GGA-PBEsol run on Pt3Pb (Pm-3m), on the lattice of Pt3Al finished: electronic density of states near the Fermi level (within about 0.2 eV) = 0.256 states/eV per atom, avg. Fermi velocity v_F = 3.599 10⁵ m/s
HSE run on Pd3Si (Pm-3m), on the lattice of Ni3Si finished: electronic density of states near the Fermi level (within about 0.2 eV) = 0.154 states/eV per atom, avg. Fermi velocity v_F = 3.575 10⁵ m/s
HSE run on AuAlF6 (R-3) (remark: doubtful: a missing or small moment may come from starting with too little spin, or none) finished: electronic density of states near the Fermi level (within about 0.2 eV) = 0.869 states/eV per atom
r²SCAN run on LaRuAsO (P4/nmm) finished: electronic density of states near the Fermi level (within about 0.2 eV) = 0.252 states/eV per atom
HSE run on Y3GaO (Pm-3m) finished: electronic density of states near the Fermi level (within about 0.2 eV) = 0.493 states/eV per atom, Hill shear modulus = 51.18 GPa, VRH Young's modulus = 128.9 GPa, elastic stiffness constant C11 = 161.3 GPa, elastic stiffness constant C12 = 53.42 GPa, elastic stiffness constant C44 = 49.41 GPa
GGA-PBEsol run on TaW3Mo4 (Pmmm), +1.5% biaxial strain in (100), no Poisson relaxation finished: electronic density of states near the Fermi level (within about 0.2 eV) = 0.545 states/eV per atom, strain energy = 14.93 meV atom⁻¹, mean in-plane stress (negative in compression) = 9.614 GPa
LDA run on LaPtCu4 (F-43m) finished: electronic density of states near the Fermi level (within about 0.2 eV) = 0.502 states/eV per atom
GGA-PBEsol run on Mo3Ru (Immm) finished: electronic density of states near the Fermi level (within about 0.2 eV) = 0.940 states/eV per atom, avg. Fermi velocity v_F = 4.262 10⁵ m/s
GGA-PBEsol run on ReNi2 (Cmcm) finished: electronic density of states near the Fermi level (within about 0.2 eV) = 0.745 states/eV per atom
r²SCAN-L run on LaAs2O4I (P4/mmm) finished: electronic density of states near the Fermi level (within about 0.2 eV) = 0.072 states/eV per atom
HSE run on TiInSeS (R3m), in the unit cell of ZrInSeS finished: electronic density of states near the Fermi level (within about 0.2 eV) = 0.612 states/eV per atom, avg. Fermi velocity v_F = 3.644 10⁵ m/s
HSE run on Lu2AsTe (R3m) finished: electronic density of states near the Fermi level (within about 0.2 eV) = 0.395 states/eV per atom, avg. Fermi velocity v_F = 4.930 10⁵ m/s